When monoclinic fergusonite NbLuO$_{4}$ is calculated with DD-r2SCANH with spin-orbit coupling, the excess of the least direct gap over the band gap by DD-r2SCANH is 0.10 eV.
We ran DD-r2SCANH with spin-orbit coupling on CsPO$_{3}$ (No. 19) and found that its excess of the least direct gap over the band gap by DD-r2SCANH is 0.03 eV.
We ran DD-r2SCANH on KB$_{5}$O$_{10}$H$_{4}$ (No. 41) and found that its excess of the least direct gap over the band gap by DD-r2SCANH is 0.00 eV.
When NaKSiF$_{6}$ (No. 216) is calculated with DD-r2SCANH, the excess of the least direct gap over the band gap by DD-r2SCANH is 0.00 eV.
We ran DD-r2SCANH with spin-orbit coupling on MgPb$_{2}$TeO$_{6}$ (No. 225) and found that its excess of the least direct gap over the band gap by DD-r2SCANH is 0.00 eV.
We ran DD-r2SCANH on LiNaSi$_{3}$O$_{7}$ (No. 20) and found that its excess of the least direct gap over the band gap by DD-r2SCANH is 0.05 eV.
We ran DD-r2SCANH with spin-orbit coupling on KTlAg2S2 (Pm) and found that its excess of the least direct gap over the band gap by DD-r2SCANH is 0.29 eV.
When VSr$_{2}$N$_{3}$ (No. 15) is calculated with DD-r2SCANH with spin-orbit coupling, the excess of the least direct gap over the band gap by DD-r2SCANH is 0.00 eV.
We ran DD-r2SCANH with spin-orbit coupling on W$_{2}$AlRbO$_{8}$ (No. 164) and found that its excess of the least direct gap over the band gap by DD-r2SCANH is 0.00 eV.
We ran DD-r2SCANH with spin-orbit coupling on LiRbB$_{2}$O$_{4}$ (No. 4) and found that its excess of the least direct gap over the band gap by DD-r2SCANH is 0.10 eV.
We ran DD-r2SCANH with spin-orbit coupling on Ba$_{2}$SbCl (No. 62) and found that its excess of the least direct gap over the band gap by DD-r2SCANH is 0.00 eV.
When HfCuCsSe$_{3}$ (No. 63) is calculated with DD-r2SCANH with spin-orbit coupling, the excess of the least direct gap over the band gap by DD-r2SCANH is 0.00 eV.
When KBrF$_{4}$ (No. 140) is calculated with DD-r2SCANH with spin-orbit coupling, the excess of the least direct gap over the band gap by DD-r2SCANH is 0.04 eV.
We ran DD-r2SCANH with spin-orbit coupling on Ruddlesden–Popper PbCs$_{2}$I$_{2}$Cl$_{2}$ and found that its excess of the least direct gap over the band gap by DD-r2SCANH is 0.00 eV.
When Nb$_{7}$ScO$_{12}$ (No. 146) is calculated with DD-r2SCANH with spin-orbit coupling, the excess of the least direct gap over the band gap by DD-r2SCANH is 0.17 eV.
We ran DD-r2SCANH with spin-orbit coupling on LaB$_{3}$O$_{6}$ (No. 5) and found that its excess of the least direct gap over the band gap by DD-r2SCANH is 0.18 eV.
When CuAgSiS$_{3}$ (No. 9) is calculated with DD-r2SCANH with spin-orbit coupling, the excess of the least direct gap over the band gap by DD-r2SCANH is 0.00 eV.
We ran DD-r2SCANH with spin-orbit coupling on AuAgCl$_{4}$ (No. 14) and found that its excess of the least direct gap over the band gap by DD-r2SCANH is 0.15 eV.
We ran DD-r2SCANH with spin-orbit coupling on SrO$_{2}$ (No. 194) and found that its excess of the least direct gap over the band gap by DD-r2SCANH is 0.09 eV.
We ran DD-r2SCANH on Al$_{2}$Si$_{2}$O$_{5}$F$_{4}$ (No. 8) and found that its excess of the least direct gap over the band gap by DD-r2SCANH is 0.05 eV.
When AuLiF$_{4}$ (No. 124) is calculated with DD-r2SCANH with spin-orbit coupling, the excess of the least direct gap over the band gap by DD-r2SCANH is 0.00 eV.
When K2GeF6 (P63mc) is calculated with DD-r2SCANH with spin-orbit coupling, the excess of the least direct gap over the band gap by DD-r2SCANH is 0.00 eV.
We ran DD-r2SCANH with spin-orbit coupling on RbF·H$_{2}$O (No. 62) and found that its excess of the least direct gap over the band gap by DD-r2SCANH is 0.00 eV.
When Hf$_{2}$Ba$_{2}$KSbO$_{9}$ (No. 164) is calculated with DD-r2SCANH with spin-orbit coupling, the excess of the least direct gap over the band gap by DD-r2SCANH is 0.16 eV.
When NbRb$_{2}$SCl$_{5}$ (No. 107) is calculated with DD-r2SCANH with spin-orbit coupling, the excess of the least direct gap over the band gap by DD-r2SCANH is 0.02 eV.
We ran DD-r2SCANH with spin-orbit coupling on Cu3In3SiSe8 (P-4) and found that its excess of the least direct gap over the band gap by DD-r2SCANH is 0.00 eV.
When SnZn$_{2}$S$_{4}$ (No. 121) is calculated with DD-r2SCANH with spin-orbit coupling, the excess of the least direct gap over the band gap by DD-r2SCANH is 0.00 eV.
When Al$_{2}$SrS$_{4}$ (No. 66) is calculated with DD-r2SCANH with spin-orbit coupling, the excess of the least direct gap over the band gap by DD-r2SCANH is 0.02 eV.
When KGe$_{2}$N$_{3}$ (No. 36) is calculated with DD-r2SCANH with spin-orbit coupling, the excess of the least direct gap over the band gap by DD-r2SCANH is 0.00 eV.
We ran DD-r2SCANH with spin-orbit coupling on YTlSe$_{2}$ (No. 166) and found that its excess of the least direct gap over the band gap by DD-r2SCANH is 0.88 eV.
When V$_{2}$BiYO$_{8}$ (No. 119) is calculated with DD-r2SCANH with spin-orbit coupling, the excess of the least direct gap over the band gap by DD-r2SCANH is 0.15 eV.
When Al$_{2}$NaKS$_{4}$ (No. 82) is calculated with DD-r2SCANH, the excess of the least direct gap over the band gap by DD-r2SCANH is 0.01 eV.